Calculated properties

Compound  Space group  Case  Functional  Result
scheelite-type ZnCaF4  -  point defect H_i  HSE  (-/+) CTL above the VBM 5.62 eV; (-/+) CTL below the CBM 2.13 eV
ZnCdMg2Se4  I-42m  point defect V_Se  r2SCAN+rVV10 with HSE06 band edges  (0/2+) CTL above the VBM 1.37 eV; (0/2+) CTL below the CBM 1.34 eV